| Compound | System | Method | Remark | Result |
|---|---|---|---|---|
| monoclinic O2Zr | Si–Sr complex (Si_Zr–Sr_Zr), charge -2, C1 symmetry, local vibrational mode: the 3rd highest of 3, mainly a stretch of O-Si | DFT (r2SCAN) | the structure may be metastable in r2SCAN | share of the mode's kinetic energy (on an O 1.66 Å from the defect's Si) 0.64; share of the mode's kinetic energy (on the defect's Si) 0.18; share of the mode's kinetic energy (on an O 1.63 Å from the defect's Si) 0.06; share of the mode's kinetic energy (on an O 1.67 Å from the defect's Si) 0.06 |
| reaction Ru(acac)2(CO)2* → Ru(acac)(CO)2* + acac* on Al-terminated RuAl(100) precovered with 4.3 C2H5 per nm² | 1.61 nm² cell, acac: acetylacetonate | r2SCAN+rVV10//rev-vdW-DF2 | the same calculation in rev-vdW-DF2 missed its lab check on clean surfaces' barriers; any barrier to entering the layer is left out; only an estimate, as no saddle converged | energy of the transition state relative to the gas-phase reactant -1.03 eV |